gaseous NbCl5(NH3) (name: amminepentachloroniobium) was studied in binary-encounter-Bethe (BEB) theory on Hartree-Fock orbitals with an ωB97M-V threshold (remark: not checked against measurements; Hartree-Fock's electronic state may differ from DFT's), where its total electron-impact ionization cross section at 100 eV equals 20.8 Å², its total electron-impact ionization cross section at 200 eV equals 16.4 Å², its total electron-impact ionization cross section at 500 eV equals 9.52 Å² and its total electron-impact ionization cross section at 1000 eV equals 5.75 Å². Within binary-encounter-Bethe (BEB) theory on Hartree-Fock orbitals with an ωB97M-V threshold, gaseous MoO2(OH)2 (name: dihydroxodioxomolybdenum) (remark: not checked against measurements; Hartree-Fock's electronic state may differ from DFT's) is found to have a total electron-impact ionization cross section at 100 eV of 9.39 Å², a total electron-impact ionization cross section at 200 eV of 8.28 Å², a total electron-impact ionization cross section at 500 eV of 5.28 Å² and a total electron-impact ionization cross section at 1000 eV of 3.31 Å². Within binary-encounter-Bethe (BEB) theory on Hartree-Fock orbitals with an ωB97M-V threshold, gaseous SOF (name: fluorooxosulfur) (remark: not checked against measurements) is found to have a total electron-impact ionization cross section at 100 eV of 4.88 Å², a total electron-impact ionization cross section at 200 eV of 4.27 Å², a total electron-impact ionization cross section at 500 eV of 2.70 Å² and a total electron-impact ionization cross section at 1000 eV of 1.69 Å². Within binary-encounter-Bethe (BEB) theory on Hartree-Fock orbitals with an ωB97M-V threshold, gaseous SiOFBr (name: bromofluorooxosilicon) (remark: not checked against measurements) is found to have a total electron-impact ionization cross section at 100 eV of 7.88 Å², a total electron-impact ionization cross section at 200 eV of 6.52 Å², a total electron-impact ionization cross section at 500 eV of 3.96 Å² and a total electron-impact ionization cross section at 1000 eV of 2.43 Å².